Calculated properties

Si4O5N2 on Si(001), Si dangling bond (backed by three Si, a centre of the Pb family) with Sb in place of the Si near the interface, located in Si, interface 1 at a distance of 0.9 Å
functional: HSE06
remark: one site in one model; not checked against measurements
passivation reaction energy (negative if exothermic) exchanging atoms with rhombohedral Sb and Si (Fermi level at mid-gap of Si): -0.39 eV

amorphous SiO2 on an amorphous InGaZnO4 substrate (structural model 2), added Cl atom (bonded to 2 Zn at 2.28 to 2.51 Å with an angle of 106°; 3.7 Å into the amorphous InGaZnO4 from the interface) at an O vacancy with added 2 Cl (charge 0; 1.9 Å into the amorphous InGaZnO4 from the interface) in a stack
functional: PBEsol ΔSCF on HSE06 geometries
remark: atoms' shifts narrowly missed their lab check; one small model of the interface; includes a wider rearrangement of the stack
Cl 2p3/2 core-level binding energy referenced to the a-InGaZnO4 VBM (calibrated against one experimental line): 196.99 eV

(2×1)-reconstructed Si(100) surface with one NH2/H pair on every dimer and all NH2 on the same side of the row, etch step (*Si)2(*SiH)Si(NH2) + H2O(g) + H2O(g) → (*Si)2Si(NH2)(OH) + *SiH2 + H2O(g) (H2O breaking the Si-Si dimer bond, with a second H2O as the proton's relay), simulation box with 1.18 nm² in-plane area
functional: transition-state theory on rev-vdW-DF2//r2SCAN+rVV10
remark: r2SCAN+rVV10 missed its lab check on barriers; the saddle may be that of another motion
log₁₀ of the surface reaction rate constant k (s⁻¹) from the adsorbed state at 25 °C: -15.7
log₁₀ of the surface reaction rate constant k (s⁻¹) from the adsorbed state at 250 °C: -4.1
log₁₀ of the surface reaction rate constant k (s⁻¹) from the adsorbed state at 600 °C: 2.1

(0001)-oriented α-Al2O3 with a hydroxylated surface, 15.3 bridge-bonded OH per nm², reaction O-H* + (O)2MoCl3* → (O)3MoCl2* + HCl (later ligand exchange; following O-H* + MoCl5 → O-MoCl4* + HCl and then O-H* + O-MoCl4* → (O)2MoCl3* + HCl; the grafted Mo is bonded to two O and one OH of the surface), slab model with a 1.37 nm² lateral cell
functional: r2SCAN+rVV10
zero-point energy correction to the activation energy: -0.09 eV
zero-point energy correction to the reaction energy to the separated products: -0.17 eV